Calculated properties

r²SCAN+rVV10 run on monoclinic ScPu2Br6 (scandium plutonium bromide) (C2/m) finished: unsigned on-site spin magnetic moment (Sc, w/ SOC) = 0.49 μB, unsigned on-site spin magnetic moment (Pu, w/ SOC) = 5.14 μB, total spin moment M_spin with spin–orbit coupling (SOC) = 12.74 μB per formula unit
r²SCAN+U+rVV10 run on monoclinic BiMnCl6 (bismuth manganese chloride) (C2) finished: unsigned on-site spin magnetic moment (Mn, w/ SOC) = 3.76 μB, total spin moment M_spin with spin–orbit coupling (SOC) = 4.00 μB per formula unit
r²SCAN+U+rVV10 run on triclinic V2Te2O7F2 (P-1) finished: unsigned on-site spin magnetic moment (V, w/ SOC) = 0.72 μB, total spin moment M_spin with spin–orbit coupling (SOC) = 2.00 μB per formula unit
r²SCAN+rVV10 run on monoclinic TlUBr6 (thallium uranium bromide) (Cc) finished: unsigned on-site spin magnetic moment (U, w/ SOC) = 1.09 μB